Simulation summary

Crystal; Space group; Theory; Remark; ΔE_mix vs. F-43m NbMnNiAl and F-43m NbMnNiGa [meV/atom]
GaAl3Ni4Mn4Nb4; No. 215; HSE06; doubtful: it includes the strain energy of another functional's geometry; -0.268
GaAlNi2Mn2Nb2; No. 115; PET-OMat-S (machine-learned potential); -; -0.910